DFT results

Task: estimate the DFT-HSE06 result for CeRhAsN (P4/nmm).
Answer: calculated VBM–CBM gap 0.00 eV

Q: What does DFT-r2SCAN give for monoclinic K2BaS12O12 (P2/c, No. 13)?
A: The elastic tensor component C11 is 27.1 GPa, the elastic tensor component C12 is 9.4 GPa, the elastic tensor component C13 is 8.0 GPa, the elastic tensor component C22 is 24.4 GPa, the elastic tensor component C23 is 11.0 GPa and the elastic tensor component C33 is 30.6 GPa.

Task: estimate the r2SCAN+rVV10 result for tetragonal InGa2I3 (I4/mmm, No. 139).
Answer: In 5s orbital occupancy per atom 1.9, mean energy of the filled indium 5s states measured from the valence band edge -3.49 eV, In 5p orbital occupancy per atom 1.1, Ga 4s orbital occupancy per atom 2.0, mean energy of the filled gallium 4s states measured from the valence band edge -4.59 eV and Ga 4p orbital occupancy per atom 1.1

Task: estimate the DFT-r2SCAN result for orthorhombic ZrTa3Ru4 (Pmmm, No. 47).
Answer: Zr 4d orbital occupancy per atom 3.0, occupied Zr 4d band center relative to the Fermi level -3.29 eV, Ta 5d orbital occupancy per atom 3.7, occupied Ta 5d band center relative to the Fermi level -3.63 eV, Ru 4d orbital occupancy per atom 7.3 and occupied Ru 4d band center relative to the Fermi level -3.51 eV

Task: estimate the r2SCAN+rVV10 result for triclinic C7H10Al3FNO12P3 (P-1, No. 2).
Answer: C 2p orbital occupancy per atom 2.9, mean energy of the filled carbon 2p states measured from the valence band edge -4.18 eV, P 3p orbital occupancy per atom 1.1, mean energy of the filled phosphorus 3p states measured from the valence band edge -5.23 eV, O 2p orbital occupancy per atom 5.1 and mean energy of the filled oxygen 2p states measured from the valence band edge -2.80 eV

Q: What does DFT-r2SCAN give for Y3Rh9Si2Sb3 (P-62m)?
A: The bare plasma frequency ωpl is 3.61 eV, the rms electron group velocity at EF is 4.61 ×10⁵ m/s, the bulk resistivity × electron mean free path is 20.3 ×10⁻¹⁶ Ω m², the minimum unscreened plasma frequency is 1.73 eV, the max. plasma freq. is 5.75 eV and the figure of merit ρλ along the optimal transport axis is 8.61 ×10⁻¹⁶ Ω m².

Q: What does DFT-r2SCAN give for orthorhombic Ca2Ir3Al9 (Cmcm, No. 63)?
A: The Ir 5d orbital occupancy per atom is 8.3, the occupied Ir 5d band center relative to the Fermi level is -3.17 eV, the Al 3p orbital occupancy per atom is 2.3 and the occupied Al 3p band center relative to the Fermi level is -3.47 eV.

Q: What does r2SCAN+rVV10 give for monoclinic Cu2CdSnTe3S (Cm, No. 8)?
A: The compression modulus is 56 GPa.